Simulation summary

At the r2SCAN+rVV10 level, the 6-cation-layer free-standing (10-10) slab of hexagonal wurtzite AlN (P63mc) ((2×1) cell, 4 H2O(ads)/31 Å² on each side) (remark: not checked against measurements) shows a surface stress along the cell's 6.20 Å edge (positive if tensile) of 0.76 N/m, a surface stress perpendicular to the cell's 6.20 Å edge (positive if tensile) of 0.26 N/m and a magnitude of the shear surface stress along the cell's 6.20 Å edge of 0.00 N/m.